First-principles data

formula, system, functional, remark, position of the slab's lowest empty electronic level after the step and loss of any gaseous product (vacuum level set to zero) [eV]
Ge(111) with a monolayer of H (one on each outermost Ge atom), "etch step (*Ge)SiI3 + HF(g) → *GeH + SiI3F(g) (HF breaking the last Si-Ge back bond), 1.25 nm² cell", HSE06-D3(BJ)//r²SCAN+rVV10, "its k-points omit Γ, so the gap may be too wide", -3.05